Simulation summary

With HSE06 hybrid DFT, we obtain for AgInSc₂ (P4/mmm, no. 123) (remark: doubtful) an average band velocity magnitude at E_F of 5.033 10⁵ m/s.
With N12-SX, we obtain for Au₃Cd (Pm3̄m, no. 221) (remark: doubtful) an average band velocity magnitude at E_F of 13.53 10⁵ m/s.
With DFT (PBEsol), we obtain for Ga2Zn (C2/m) (remark: doubtful) an average band velocity magnitude at E_F of 13.31 10⁵ m/s.
With r2SCAN meta-GGA, we obtain for Ba2IrCu (R3m) (remark: doubtful) an average band velocity magnitude at E_F of 2.716 10⁵ m/s.
With DFT (PBEsol), we obtain for hcp Co (P63/mmc) (remark: doubtful) an average band velocity magnitude at E_F of 3.468 10⁵ m/s.
With HISS, we obtain for TiS (P63/mmc) (-2.4% biaxial strain in the (10-10) plane) an average band velocity magnitude at E_F of 3.583 10⁵ m/s, a total energy per atom referenced to zero strain of 12.30 meV atom⁻¹ and a mean biaxial stress (tension positive) of -6.952 GPa.
With sX-LDA, we obtain for L12 Pt₃Ti an average band velocity magnitude at E_F of 6.247 10⁵ m/s.
Calculations on 1T-SiTe₂ ([112̄0] axis strained uniaxially by +1%) with r2SCAN meta-GGA yield an average band velocity magnitude at E_F of 5.085 10⁵ m/s.
With HSE06 hybrid DFT, we obtain for CdNbNi₂ (P4/mmm, no. 123) (with the lattice vectors of CdNbPt₂) (remark: doubtful) an average band velocity magnitude at E_F of 4.612 10⁵ m/s.
Calculations on alpha-CTa₂ (P3̄m1, no. 164) (strained +2.4% in shear between [112̄0] and [11̄00]) with DFT (PBEsol) (remark: doubtful) yield an average band velocity magnitude at E_F of 4.017 10⁵ m/s.
Calculations on AgAl₃ (Pmmm, no. 47) with BEEF-vdW (remark: doubtful) yield an average band velocity magnitude at E_F of 11.38 10⁵ m/s.
With MS-PBEl, we obtain for AuGaLaMg (F4̄3m, no. 216) an average band velocity magnitude at E_F of 6.975 10⁵ m/s.
With DFT-LDA, we obtain for hexagonal close-packed Rh (remark: doubtful) an average band velocity magnitude at E_F of 4.030 10⁵ m/s.
Calculations on MoTa₂Zn (P4/mmm, no. 123) with HSE06 hybrid DFT (remark: doubtful) yield an average band velocity magnitude at E_F of 4.757 10⁵ m/s.
With HSE12, we obtain for HfTaSi2 (P4/mmm) (on the lattice of HfTaAl2) (remark: doubtful) an average band velocity magnitude at E_F of 5.661 10⁵ m/s.
Calculations on SnCGe2 (P-4m2) (on the lattice of SnSiGe2) with DFT (PBEsol) (remark: doubtful) yield an average band velocity magnitude at E_F of 3.017 10⁵ m/s.
Calculations on MgNbPt₂ (P4/mmm, no. 123) with r2SCAN meta-GGA (remark: doubtful) yield an average band velocity magnitude at E_F of 6.166 10⁵ m/s.
Calculations on MgSn (P6̄m2, no. 187) (with the lattice vectors of InSn) with rMS-RPBEl (remark: doubtful) yield an average band velocity magnitude at E_F of 12.52 10⁵ m/s.
With vdW-DF-cx, we obtain for L12 FePd₃ (remark: doubtful) an average band velocity magnitude at E_F of 2.755 10⁵ m/s.
Calculations on IrPt (P4/mmm) with DFT (PBEsol) (remark: doubtful) yield an average band velocity magnitude at E_F of 4.263 10⁵ m/s.
With HSE06 hybrid DFT, we obtain for AlCdIr₂ (P4/mmm, no. 123) (with the lattice vectors of Ir₂ZnAl) (remark: doubtful) an average band velocity magnitude at E_F of 10.89 10⁵ m/s.
With optB88-vdW, we obtain for PtZn (Pm3̄m, no. 221) (remark: doubtful) an average band velocity magnitude at E_F of 5.521 10⁵ m/s.
Calculations on PtSb₂Sr (Cmmm, no. 65) with optB88-vdW (remark: doubtful) yield an average band velocity magnitude at E_F of 4.712 10⁵ m/s.
With HSE06 hybrid DFT, we obtain for CuInTiZr (P4mm, no. 99) (remark: doubtful) an average band velocity magnitude at E_F of 2.965 10⁵ m/s.